* NaZrS2 (R-3m): r2SCAN a-axis length 3.676 Å, c lattice constant 20.31 Å, mass density 3.738 g/cm3, nearest-neighbor distance averaged over all atoms 2.667 Å [experiment: a = 3.666, c = 20.35 Å (Ia (α-NaFeO2 type), X-ray powder diffraction)]
* Ta2Ti2CN3 (P3m1): PBEsol+SOC magnetic moment per atom 0.1 μB per atom
* Ba2P (Fm-3m): r2SCAN cell volume per atom 38 A^3/atom
* Hf2Ti2C3 (I4/mmm): SevenNet-0 (machine-learned potential) (remark: without LO-TO splitting) highest-frequency Γ mode without LO–TO splitting 728 cm^-1
* beryllium telluride (R-3m): rVV10 calculated band gap 1.9 eV [experiment: BeTe (F-43m): band gap = 2.8 eV (indirect)]
* Nb2WMo2 (I4/mmm): PBEsol C33 422.3 GPa, C44 81.52 GPa, direction-averaged Drude plasma frequency 7.622 eV, in-plane Drude plasma frequency 7.881 eV, free-carrier plasma energy in the c direction 7.073 eV, product of resistivity and electron mean free path, averaged over directions 7.127 10⁻¹⁶ Ω m²
* L10 CoPt (P4/mmm), -2.4% [110] uniaxial strain: HSE06 calculated band gap 0.0 eV [experiment: unstrained CoPt (phase not stated): band gap = 0 eV (metallic, no gap)]
* Pb2CdSn3S6 (C2/m): HSE06 cell volume per atom 25 A^3/atom
* Ba2BiNbO6 (C2/m), -0.8% [001] uniaxial strain: r2SCAN cell volume per atom 16 A^3/atom
* HfZrTiS6 (P3m1), +1.5% [11-20] uniaxial strain, lateral dimensions fixed: PET-OMat-S+D3(BJ) (machine-learned potential) wavenumber of the lowest-lying optical phonon at the Brillouin zone centre (negative if imaginary) -28.16 cm^-1
* Mn2RuC6P6 (P-31m): PBEsol (remark: not the ground state; without LO-TO splitting) highest-frequency Γ mode without LO–TO splitting 1240 cm^-1
* lithium hafnium chloride (P-31m): MGGAC calculated band gap 5.0 eV